Li2 O6 Ti1 W1 (R3, No. 146) was studied in PET-OMat-S+D3(BJ) (machine-learned potential), where its bulk modulus equals 128 GPa.

A two-dimensional structure of bismuth sulphide (under an in-plane biaxial strain of -2%) was studied in DFT (PBEsol) (remark: without LO-TO splitting), where its highest optical phonon frequency at Γ equals 292 cm⁻¹.